Calculated properties

Task: estimate the result of a mean-field microkinetic model on r2SCAN+rVV10//rev-vdW-DF2 (worse than guessing on published processes) for the three-step CpMo(CO)2(NO)–O₂–H₂ sequence for thermal ALD of Mo on Mo(111) (doses: 10 Pa for 2 s then 100 Pa for 10 s then 100 Pa for 10 s, with 5 s purges) (remark: this model missed its lab check; the precursor already loosens a ligand as it lands; the model has no sink for the precursor's carbon, so any that stays limits growth; saturation is unsure, as dense layers rebuild the surface; self-limited growth).
Answer: net areal density of Mo atoms added per cycle at 400 °C 3.0 atoms/nm²